First-principles data

crystal	space group	case	functional	remark	result
Th7Cd2As5	Cmmm	-	r2SCAN	-	average volume per atom 27.9 Å³/atom
Co3ZrO5	Pca21, no. 29	-	r²SCAN+U	-	average volume per atom 11.6 Å³/atom
SnNb2O7	C2/c, no. 15	-	r²SCAN+rVV10	-	average volume per atom 11.9 Å³/atom
Cu3In2Sb4	P4/mmm	-	r²SCAN+rVV10	-	total magnetic moment per atom 0.00 μB per atom
Zr2OSe3	Pnma, no. 62	-	r²SCAN+rVV10	-	average volume per atom 20.5 Å³/atom
MgVSi2O6	C2/c, no. 15	-	r²SCAN+U	-	shear modulus 86 GPa; Young modulus 215 GPa
Co5SiP2	P-3m1	-	r²SCAN+rVV10	-	largest atom-resolved magnetic moment 0.74 Bohr magnetons; μ0M 0.00 T; spin polarization ratio at the Fermi energy (absolute value) 0.00 %; energy gain of the FM state over the most stable alternative spin configuration -17 meV per magnetic atom
W3Pb	Pmmn	-	r2SCAN	-	total magnetic moment per atom 0.00 μB per atom
Y2GaP3	I4/mmm, no. 139	-	r²SCAN+rVV10	-	ΔHf -1.09 eV atom⁻¹
Mg7NiMn6O14	R-3	-	r²SCAN+U	-	shear modulus 97 GPa; Young modulus 244 GPa
Cr5Si3(10-11)	P63/mcm, no. 193	-	PBEsol	-	work function φ 4.45 eV
iron diindium tetraselenide	I-42m, no. 121	-	r²SCAN+rVV10	-	largest atom-resolved magnetic moment 3.33 Bohr magnetons; μ0M 0.00 T; energy gain of the FM state over the most stable alternative spin configuration -11.4 meV per magnetic atom
FeNiPd2As2	P-4m2, no. 115	-	r2SCAN	-	total magnetic moment per atom 0.00 μB per atom
In3O5	P1, no. 1	-	r2SCAN	the magnetic order is undecided	total magnetic moment per atom 0.03 μB per atom
InTi3S6	P-31m, no. 162	-	r2SCAN	-	ρ_calc 3.22 g/cm³; formation energy with respect to competing phases 38 meV per atom; cohesive energy of the solid 4.80 eV atom⁻¹; electronic density of states at the Fermi level N(EF) 0.39 per eV per atom
Zr2AgB3	P-3m1, no. 164	plane: (0 0 1), along: 1 0 0	r2SCAN	-	τ_ideal on (001) along [100] 3.7 GPa; γ at τ_max 6 %